Simulation summary

formula & space group & theory & volume [Å³/atom] \\
\hline
monoclinic PrDyYb$_{2}$S$_{6}$ & #11 & r2SCAN+rVV10 & 23.1 \\
NaCdPS4 & I-4 & r2SCAN+rVV10 & 26.0 \\
monoclinic Ba$_{3}$GaBi & #12 & r2SCAN+rVV10 & 41.8 \\
monoclinic Sr$_{3}$Pt$_{4}$Ga$_{7}$ & #12 & r2SCAN & 19.8 \\